Simulation summary

amorphous oxide of Ga and Zn in the atomic ratio 5:1, Ga atom (bonded to 5 O at 1.86 to 2.13 Å) (the higher in coupling of 2 such), quenched, defect-free, sample ID 8 by r²SCAN (remark: such values missed their lab check; a learned potential made the glass) → ⁷¹Ga quadrupole coupling C_Q (eQV_zz/h) -14.3 MHz, EFG asymmetry parameter η 0.84